{"compound": "Cu7TlO4", "space_group": "#12", "method": "GGA-PBEsol", "remark": "without LO-TO splitting", "highest zone-center phonon frequency [cm⁻¹]": 691}
{"compound": "SiSn", "space_group": "Cm", "method": "GFN1-xTB (tight binding)", "volume [Å³ per atom]": 27.0}
{"compound": "ordered RuGe0.5Si0.5", "space_group": "#123", "method": "PET-OMat-S (machine-learned potential)", "shear modulus (Hill average) [GPa]": 96.47, "Young's modulus (Hill average) [GPa]": 253.4, "Poisson's ratio (Hill average)": 0.313, "longitudinal speed of sound in a polycrystal [km/s]": 6.128, "transverse speed of sound in a polycrystal [km/s]": 3.195, "elastic Debye temperature [K]": 449.2}
{"compound": "FeCoSe2", "space_group": "#115", "method": "rev-vdW-DF2", "formation energy [eV per atom]": -0.30}